Relaxed structures from a DFT study of InAlP2 (P-4m2) with Cd on 12.5% of the In sites (1.4×10²¹ cm⁻³); ordered alloy, periodic array of neutral dopants, at the undoped r2SCAN lattice

They can include metastable forms, forms that only their symmetry keeps from distorting, and reference structures, such as a clean host or a free molecule. Many lattices were held, and may come from another functional.

A doped cell (Al8CdIn7P16), relaxed in r2SCAN on the undoped crystal's lattice:
{"group": "I-42m", "cell": {"a": 11.36, "c": 11.388}, "sites": [["Al", "16j", 0.0012, 0.2495, 0.2504], ["Cd", "2a", 0, 0, 0], ["In", "2b", 0, 0, 0.5], ["In", "4c", 0, 0.5, 0], ["In", "8i", 0.248, 0.248, 0.001], ["P", "8i", 0.1242, 0.1242, 0.138], ["P", "8i", 0.1253, 0.1253, 0.6358], ["P", "16j", 0.1243, 0.3742, 0.864]]}
